{"formula": "LiMnGeO4", "sg": "Imma", "xc": "r2SCAN+U", "electron effective mass along the b axis [m_e]": 1.3, "electron effective mass along a [m_e]": 2.7, "me*[001] [m_e]": 5.2}
{"formula": "Cs2Bi2PaS6", "sg": "C2/m", "xc": "r2SCAN+rVV10", "electron effective mass in a direction tilted 3 degrees from the a axis [m_e]": 0.71, "electron effective mass along the b axis [m_e]": 0.93, "effective electron mass at 3° to the ab-plane normal [m_e]": 14}
{"formula": "C24H20N4O4", "sg": "P-1", "xc": "r2SCAN+rVV10", "effective mass mn* for electrons 2° away from [11−1] [m_e]": 1.9, "effective mass mn* for electrons 6° away from [1−1−1] [m_e]": 5.3, "effective mass mn* for electrons 14° away from [1−11] [m_e]": 7.5}
{"formula": "CuMoSbO6", "sg": "P42nm", "xc": "r2SCAN+U", "ab-plane effective electron mass [m_e]": 1.7, "me*[001] [m_e]": 6.2}
{"formula": "orthorhombic barium diphosphate", "xc": "r²SCAN", "me*[001] [m_e]": 0.56, "electron effective mass along a [m_e]": 0.57, "electron effective mass along the b axis [m_e]": 0.60}
{"formula": "CaGa2Te4", "sg": "I422", "xc": "r2SCAN+rVV10", "ab-plane effective electron mass [m_e]": 0.21, "me*[001] [m_e]": 0.20}
{"formula": "NbMoS4", "sg": "Pm", "xc": "r2SCAN+rVV10", "electron effective mass in a direction tilted 2 degrees from the a axis [m_e]": 0.55, "electron effective mass along the b axis [m_e]": 1.1, "effective electron mass at 2° to the ab-plane normal [m_e]": 20}
{"formula": "Ba(SH)2 (barium hydrogen sulfide)", "sg": "Pnma", "xc": "r²SCAN", "electron effective mass along a [m_e]": 0.68, "me*[001] [m_e]": 0.84, "electron effective mass along the b axis [m_e]": 2.2}
{"formula": "KPb2SbCl8", "sg": "P2/m", "xc": "r2SCAN+rVV10", "me* along [101] [m_e]": 0.25, "me* along [10−1] [m_e]": 5.6, "electron effective mass along the b axis [m_e]": 5.7}
{"formula": "NaTi2O2(AsO4)", "sg": "C2/c", "xc": "r²SCAN", "effective electron mass at 7° to the ab-plane normal [m_e]": 2.7, "electron effective mass in a direction tilted 7 degrees from the a axis [m_e]": 5.3, "electron effective mass along the b axis [m_e]": 16}
{"formula": "Ti2PdPtSn2", "sg": "Pm", "xc": "r²SCAN", "electron effective mass m* along a direction tilted 4° from the reciprocal axis a* [m_e]": 1.1, "electron effective mass along the b axis [m_e]": 1.4, "effective electron mass at 4° to the c direction [m_e]": 1.6}
{"formula": "C10H11N3O2", "sg": "P-1", "xc": "r2SCAN+rVV10", "electron effective mass in a direction tilted 7 degrees from the a axis [m_e]": 5.7, "effective electron mass at 18° to the c direction [m_e]": 16}
{"formula": "Ra2Pb3O8", "sg": "C2/m", "xc": "r²SCAN", "electron effective mass along the b axis [m_e]": 0.32, "effective electron mass at 9° to the c direction [m_e]": 0.36, "electron effective mass m* along a direction tilted 9° from the reciprocal axis a* [m_e]": 0.41}
{"formula": "RbAuZrTe3", "sg": "P2_1/m", "xc": "r2SCAN+rVV10", "electron effective mass along the b axis [m_e]": 0.27, "electron effective mass in a direction tilted 9 degrees from the a axis [m_e]": 0.89, "effective electron mass at 9° to the ab-plane normal [m_e]": 2.6}
{"formula": "Li2CN2", "sg": "I4/mmm", "xc": "r²SCAN", "ab-plane effective electron mass [m_e]": 0.55, "me*[001] [m_e]": 2.7}
{"formula": "SrMoF5", "sg": "C2/c", "xc": "r2SCAN+U", "me*[001] [m_e]": 0.52, "electron effective mass along the b axis [m_e]": 6.0}